Computed values

A hafnium-on-scandium substitution (Hf_Sc) (next to 2 As, 3 P and 1 Sb) in Sc6P3As2Sb [P-1] (substitution level 1/18) was studied in HSE, where its density of states within about 0.4 eV of the Fermi level equals 0.117 states/eV per atom.
Within r²SCAN, the neutral phosphorus vacancy (V_P) (site 1 of 6) in GaAl4B3P8 [Cm] (32-atom supercell, referenced to the pure elements) is found to have a defect formation energy of 2.54 eV.
Within PBEsol+U, Sc2CrF8 [C2/m] is found to have a net moment of 0.36 μB per atom.
Within HSE, a phosphorus-on-selenium substitution (P_Se) (site 2 of 2) in Y5SbSe4 [C2/m] (substitution level 1/20) (remark: doubtful: it includes the strain energy of another functional's geometry) is found to have a substitution energy of -0.41 eV.
The (100) facet of Na2PdSe2 [Cmc21] (5.5 Å thick film) was studied in optB88-vdW, where its work function equals 4.20 eV.
Within SevenNet-0+D3(BJ) (machine-learned potential), TlAu3O6 [C2/m] is found to have a volume of 14.3 Å³ per atom.
The neutral magnesium vacancy (V_Mg) (next to 4 Mg and 12 Ni) in Mg3Ni8Sn [Cm] (supercell of 36 atoms) was studied in HSE, where its density of states within about 0.4 eV of the Fermi level equals 0.587 states/eV per atom.
The neutral phosphorus vacancy (V_P) (site 1 of 4) in Ga3Al3P4As2 [P3m1] (48-atom supercell, referenced to the pure elements) was studied in r2SCAN+D3(BJ) (remark: doubtful: it includes the strain energy of another functional's geometry), where its defect formation energy equals 3.75 eV.
A chlorine-on-tellurium substitution (Cl_Te) (site 4 of 4) in rhombohedral GST427 (substitution level 1/28) was studied in HSE (remark: doubtful: it includes the strain energy of another functional's geometry), where its substitution energy equals 0.14 eV.
A cobalt-on-copper substitution (Co_Cu) in LuCuAs2 [P4/nmm] (substitution level 1/8) was studied in r²SCAN, where its substitution energy equals 0.37 eV.
A tin-on-zinc substitution (Sn_Zn) in MgRhZn [I4mm] (substitution level 1/9) was studied in r²SCAN, where its density of states within about 0.4 eV of the Fermi level equals 0.289 states/eV per atom.
A carbon-on-oxygen substitution (C_O) (site 2 of 4) in CaGa4O7 [C2/c] (7.14% C doping) was studied in DFT-LDA, where its net spin moment of the cell equals 2 μB and its largest spin moment on one atom equals 0.534 μB.
Neutral antisite gold on the indium sublattice (Au_In) (site 5 of 6) in AgIn6Au5Sn3 [P1] (supercell of 30 atoms) was studied in r²SCAN, where its density of states within about 0.4 eV of the Fermi level equals 0.336 states/eV per atom.
Within HSE, Cu2SiS2Se [Imm2] is found to have a calculated smallest direct gap of 1.407 eV.
Within vdW-DF, the neutral barium vacancy (V_Ba) in BaFeCoP2 [I-4m2] (25-atom supercell, referenced to the pure elements) (remark: doubtful: it includes the strain energy of another functional's geometry) is found to have a defect formation energy of 2.05 eV.
Within HSE, a tin-on-indium substitution (Sn_In) in In2Al3P5 [C2] (substitution level 1/6) (remark: doubtful: it includes the strain energy of another functional's geometry) is found to have a substitution energy of 1.77 eV.
The (110) facet of CaLaNiCu [Amm2] (5.7 Å thick film) was studied in r²SCAN, where its density of states within about 0.2 eV of the Fermi level equals 0.735 states/eV per atom.
iron(II) diphosphate [C2/m] was studied in r²SCAN, where its largest spin moment on one atom equals 3.588 μB.
Within MACE-MPA-0 (machine-learned potential), a tin-on-titanium substitution (Sn_Ti) in B2 TiRu [Pm-3m] (substitution level 1/16) is found to have a substitution energy of 0.94 eV.
RbKSc2As2O [I4mm] was studied in r2SCAN+D3(BJ)-ATM, where its calculated smallest direct gap equals 0.324 eV.
Within vdW-DF3-opt2, the neutral hafnium vacancy (Vac_Hf) (site 3 of 3) in Hf6VC7 [C2/m] (supercell of 42 atoms) (remark: doubtful: the average over energy may be far from the value at the Fermi level itself, and can even change the other way) is found to have a density of states within about 0.4 eV of the Fermi level of 0.240 states/eV per atom.
Within optB88-vdW, ZrMoN [P4/nmm] is found to have a density of states within about 0.2 eV of the Fermi level of 0.434 states/eV per atom.
BaPdSn [P213] was studied in BEEF-vdW, where its density of states within about 0.4 eV of the Fermi level equals 0.384 states/eV per atom.
Within EV93, the (111) surface of Pu3Ga [Pm-3m] (10.3 Å film) (remark: not the ground state) is found to have a work function of 2.67 eV.
Within r²SCAN, Mn5Co2 [C2/c] is found to have a bulk modulus of 309 GPa.
Within B1WC, a mercury-on-gallium substitution (Hg_Ga) (site 2 of 2) in monoclinic gallium sesquiselenide (substitution level 1/20) is found to have a calculated widest gap near the Fermi level of 1.273 eV, a net spin moment of the cell of 1 μB and a largest spin moment on one atom of 0.256 μB. Experiment gives undoped Ga2Se3 (β, Cc) a band gap of 1.98 eV (300 K, indirect, optical absorption).
BaAu3Si [R3m] was studied in DFT-LDA (remark: doubtful: it includes the strain energy of another functional's geometry), where its energy of formation equals -0.52 eV per atom.
Within DFT-LDA, a germanium-on-gallium substitution (Ge_Ga) in SrGaSiH [P3m1] (substitution level 1/9) is found to have a calculated widest gap near the Fermi level of 0.249 eV and a calculated gap between filled and empty levels of 0.000 eV.
A gallium-on-zinc substitution (Ga_Zn) (4-fold site) in KZn4P3 [R-3m] (substitution level 1/16) was studied in vdW-DF-cx (remark: doubtful: it includes the strain energy of another functional's geometry), where its substitution energy equals 0.25 eV.
Sb substituting for Sn in Cu3Sn2Bi [P63/mmc] (1 in 12) was studied in HSE, where its substitution energy equals -0.06 eV.
The (110) surface of MnFe2CoPt2 [P4mm] (3.7 Å film) was studied in GGA-PBEsol, where its density of states within about 0.2 eV of the Fermi level equals 1.116 states/eV per atom, its spin polarisation near the Fermi level equals -41.67 % and its largest spin moment on one atom equals 3.551 μB.
Within PBE0, P substituting for C in BaCF [C2/m] (1 in 8) is found to have a calculated widest gap near the Fermi level of 2.380 eV, a calculated gap between filled and empty levels of 1.490 eV, a net spin moment of the cell of 1 μB and a largest spin moment on one atom of 0.226 μB.